a-SiO2 with an OH site density of 4.1 sites/nm², reaction O-H* + Ru(tmm)(CO)3 → O-Ru(CO)3(tmm·H)* (Ru(tmm)(CO)3 = tricarbonyl(trimethylenemethane)ruthenium) at a full inhibitor layer of pivalic acid (bound by tBuCOOH + OH* → C5H9O2* + H2O; 2.8 per nm²), less one molecule per cell,, 1.45 nm² of surface per supercell
functional: rev-vdW-DF2//r2SCAN+rVV10
remark: not checked against measurements; one patch of a glass that a learned potential made; the slab has a lower form
reaction energy (from the separated reactants to the adsorbed products): -0.33 eV

a-Al2O3 with an OH site density of 7.2 sites/nm², (3-aminopropyl)triethoxysilane adsorbed, 1.11 nm² of surface per supercell
functional: HSE06-D3(BJ)//r2SCAN+rVV10
remark: not checked against measurements; crowded by its periodic images; one patch of a glass that a learned potential made; the slab has a lower form
molecular adsorption energy (negative if bound): -2.34 eV

InGaZnO4 (amorphous, 6.9 surface OH per nm²), surface Ga atom (bonded to 5 O; 2.1 Å below the adsorbate-free surface's top heavy atom) beside intact adsorbed InCl3, adsorbed at a surface density of 0.86 × 10¹⁴ per cm²
functional: r2SCAN on r2SCAN+rVV10 geometries
remark: one small patch, and a learned potential made the glass; the surface is metastable, as it has a lower form; partly dissociated, with a bond stretched by over 18%; a bond of the surface opens
Bader charge of Ga (ground state): 1.92 e
Bader charge of Ga (with the core hole, counting its charge): 2.32 e

IrF6 + Al(CH3)3 → Ir(CH3)F5 + Al(CH3)2F (gas-phase ligand exchange)
functional: transition-state theory with Eckart tunneling on PW6B95-D3(BJ)//ωB97X-D3(BJ)
remark: not checked against measurements; in ωB97M-V at 300 °C it's limited by collisions, so only an upper bound; overstated, as the saddle lies below the reactants; the pair may be trapped as a complex; strong spin-orbit coupling is left out
log10 of the rate constant in cm³ molecule⁻¹ s⁻¹ (100 °C, high-pressure limit): -9.5
log10 of the rate constant in cm³ molecule⁻¹ s⁻¹ (200 °C, high-pressure limit): -9.5
log10 of the rate constant in cm³ molecule⁻¹ s⁻¹ (300 °C, high-pressure limit): -9.4
log10 of the rate constant in cm³ molecule⁻¹ s⁻¹ (400 °C, high-pressure limit): -9.4

amorphous indium gallium zinc oxide with an atomic ratio of In:Ga:Zn = 10:1:1, In atom (bonded to 4 O; to 5 O without the defect; 2.66 Å from the defect) at an O vacancy holding one H (charge -1; as H on metal; the missing O was bonded to 2 In and 1 Ga; nearest metals Ga at 2.0 Å, In at 2.7 Å, In at 3.0 Å, In at 3.1 Å and In at 3.4 Å)
functional: LAK on r2SCAN geometries
remark: such values missed their lab check, which had only other elements; a learned potential made the glass; it may ionize in a larger cell; metals trap two of the electrons, and in HSE06 such forms are almost never as stable as charge +1; includes a lasting rearrangement of the glass; the sign means little, as η is near 1
quadrupole coupling C_Q of ¹¹⁵In: -203 MHz

F_O in amorphous In-Zn oxide (In:Zn = 1:3), O site originally coordinated by three Zn at 1.95, 1.99 and 2.04 Å and one In at 2.08 Å
functional: HSE06 (relaxed in HSE06)
remark: a learned potential made the glass; not checked against measurements; one site in one model; may include the glass's own relaxation; the ion has left its site, so it's more like an interstitial near a neutral vacancy
transition level below conduction band (+1/-1): -0.59 eV

isolated neutral V–As atom pair, lowest state found, referenced to the free atoms
functional: scalar-relativistic r2SCAN
remark: not checked against measurements; r2SCAN's free V atom has a configuration that isn't the lowest in CCSD(T)
interaction energy (1.5 Å apart): 9.446 eV
interaction energy (1.6 Å apart): 4.867 eV
interaction energy (1.8 Å apart): -0.214 eV
interaction energy (2 Å apart): -2.073 eV

HfO2 (hafnium dioxide) (Pca21), missing O atom, O site with Hf coordination number 4 and average bond distance 2.18 Å, supercell moment 0 μB for charge 0, 1 μB for charge -1
functional: HSE06
remark: such values missed their lab check
emission width at 0 K (hole capture at charge -1): 0.47 eV

BeTe (beryllium telluride) (F-43m), embedded four-layer slab with hexagonal stacking on (111), for the two interfaces together
functional: HSE06 on r2SCAN geometries
remark: not checked against measurements
fault energy: 58.4 mJ/m²

clean AlN(10-10) surface with an adsorbed Pt_3 cluster, lowest-energy geometry found, no chemical reaction with the support
functional: r2SCAN+rVV10
remark: this method missed its lab check
binding energy per atom against isolated adatoms (positive if bound): 0.55 eV
energy to detach one atom as an isolated adatom: 1.03 eV
energy per atom relative to the bulk metal: 1.33 eV
binding energy per atom against free atoms (positive if bound): 4.78 eV

hexagonal germanium oxide, N-on-O substitution, charge state 0, total spin 1/2, approximate point group C1
functional: PBEsol on HSE06 geometries
net spin on all the Ge atoms: 0.00 electrons
net spin on all the N atoms: 0.87 electrons
net spin on all the O atoms: 0.13 electrons

loss of one H atom from adsorbed CH3CH2CH3 to the surface, forming CH3CH2CH2* and H*, on Al-terminated Al3Ta(110)
functional: r2SCAN+rVV10//rev-vdW-DF2
remark: the same calculation in rev-vdW-DF2 missed its lab check
activation barrier from the adsorbed reactant: 1.70 eV
energy of the transition state relative to the gas-phase reactant: 1.41 eV

Pca2_1 Hf0.5Zr0.5O2:(Gd,Ge) with 12.5% Gd and 6.25% Ge on the cation sublattice and 3.12% charge-compensating V_O on the O sublattice, fully relaxed, one Hf13Zr13Gd4Ge2O62 special quasirandom structure (SQS), single-domain, x_1 along the long axis and x_3 along P, with P referenced to fluorite
functional: r²SCAN
remark: not checked against measurements
piezoelectric constant e33: -0.55 C/m²
piezoelectric constant e31: -0.34 C/m²
piezoelectric constant e32: -0.69 C/m²
piezoelectric constant e15: 0.24 C/m²
piezoelectric constant e24: 0.96 C/m²

amorphous In-Ga oxide (In:Ga = 1:1), Ga atom (neighbours O at 1.81, 1.82, 1.87 and 1.93 Å; nearest metal Ga at 2.91 Å; 3.95 Å from the defect) at an O vacancy (charge +2; the missing O was bonded to 4 In; nearest metals In at 2.1 Å, In at 2.2 Å, In at 2.5 Å, In at 2.7 Å and Ga at 3.7 Å)
functional: r²SCAN
remark: not checked against measurements; a learned potential made the glass; without the cell's charged background, about 0.2 eV higher per unit of positive charge; with the core hole its sign may differ
initial-state Ga 1s binding-energy shift (relative to its element's mean in the defect-free film): -0.05 eV
initial-state Ga 1s binding-energy shift (relative to the same atom without the defect): 0.34 eV

Cl substitutionals on Ti sites at the (113) TB in C54 TiSi2, 1.4 solute atoms per nm², with a the shortest axis and c the longest
functional: r2SCAN + Landauer transport
remark: this method missed its lab check on pure metals' clean boundaries; may not be converged
specific resistance added to the clean boundary's: 0.57 fΩ m²
specific resistance: 2.24 fΩ m²
mean electron reflection probability: 57.4 %
Landauer conductance per area: 0.2562 ×10¹⁵ S/m²

Cl-precovered Mo(110) (8.9 Cl per nm²) with adsorbed COOH, slab area 1.12 × 10⁻¹⁴ cm² per cell
functional: rev-vdW-DF2
remark: the layer rearranges into a higher form than its reference, and a lower one may exist
shortest bond from adsorbate O to surface Mo: 2.17 Å
shortest bond from adsorbate C to surface Mo: 2.11 Å
longest O-C bond length within the adsorbate: 1.34 Å
O-H bond length within the adsorbate: 0.98 Å

GaN(0001) with co-adsorbed H on surrounding sites, reaction NH3(g) + C2H5* → NH2* + C2H6(g) (exchange with a surface group; the molecule's H atom bonds to the surface group's C atom, and the rest of the molecule stays on the surface) at a surface Ga atom, 75% H coverage of the top-layer atoms, H bonded to a neighbouring Ga, lateral cell area 1.05 nm²
functional: r2SCAN+rVV10
remark: not checked against measurements
adsorption energy before reaction (negative if bound): -1.93 eV
reaction energy (from the separated reactants to the separated products): -0.66 eV
reaction energy (from the separated reactants to the adsorbed products, before desorption): -1.14 eV
desorption energy of the gaseous product: 0.48 eV

4H-silicon carbide, Y-on-C substitution, 4H, C k site, +3 charge state, off-center Y, resembling a vacancy–interstitial pair, free-carrier scattering neglected, defect concentration 1×10²⁰ cm⁻³, 300 K, RTA
functional: HSE06 (partly with r2SCAN force constants) + T-matrix and Boltzmann transport
remark: the same calculation in r2SCAN missed its lab check on dopants that give free carriers; the defect's scattering is probably a little low; from a small supercell, whose images affect the defect strongly
phonon frequency (below which 50% of the heat is carried): 2.1 THz
phonon mean free path (below which 50% of the heat is carried): 2800 nm

gas-phase reaction Zr(iBu)4 → ZrH(iBu)3 + Me2C=CH2
functional: r2SCAN-D4//PBE0-D3(BJ)
remark: not checked against measurements; the saddle lies below the separated products
activation enthalpy at 298 K (one step): 92.2 kJ/mol

bare TiN (100) substrate, O atom (bonded to C, and to Ti of the surface; O-C 1.17 Å, O-surface Ti 2.46 Å; one of 3 alike) of intact adsorbed Mo(CO)6, adsorbed at a surface density of 0.86 × 10¹⁴ per cm²
functional: RPBE ΔSCF on r2SCAN+rVV10 geometries
remark: its lab check passed, but had no case like this
core-level O 1s binding energy (from the Fermi level, calibrated to one measured line): 533.23 eV

oxygen vacancy with incorporated hydrogen near the interface between amorphous HfO2 and the amorphous InGaZn4O7 beneath it, z = 1.0 Å into amorphous HfO2, with z = 0 at interface 1
functional: HSE06
remark: one site in one model; one charge is only metastable; the passivant doesn't stay bonded at the defect; includes a wider rearrangement of the stack; its depth differs with its charge; this method missed its lab check
transition level above valence band of amorphous InGaZn4O7 (+3/+1): 2.88 eV

gas-phase dissociative ionization e⁻ + MoCl3(NEtMe) → MoCl2(NEtMe) + Cl⁺ + 2 e⁻
functional: PBE0-D3(BJ)//ωB97X-D3(BJ)
remark: not checked against measurements
thermochemical threshold energy at 0 K: 16.41 eV

amorphous indium gallium zinc oxide with an atomic ratio of In:Ga:Zn = 2:1:1, In atom (with a share of the trapped electrons; neighbours O at 2.09, 2.17, 2.18, 2.21 and 2.42 Å; nearest metal Ga at 2.80 Å; 2.01 Å from the defect) at an O vacancy (charge 0; the missing O was bonded to 2 In, 1 Ga and 1 Zn; nearest metals Ga at 1.7 Å, In at 2.0 Å, In at 2.2 Å, Zn at 2.2 Å and Zn at 3.1 Å)
functional: LAK on r2SCAN geometries
remark: such values missed their lab check, which had only other elements; a learned potential made the glass; it may ionize in a larger cell
quadrupole coupling C_Q of ¹¹⁵In: 131 MHz
field-gradient asymmetry η: 0.70

a free-standing (10-10) film of 8 cation layers cut from α (corundum, R-3c) Al2O3, indexed on a 4.8 × 4.8 × 13.0 Å cell, 2×1 cell, bare, doped with 1 Y for Al per 123 Å² cell, dopants in the second cation layer
functional: PBEsol on r2SCAN+rVV10 geometries
remark: the same calculation in r2SCAN+rVV10 missed its lab check
segregation energy from the film's middle (negative if favorable): -2.405 eV per Y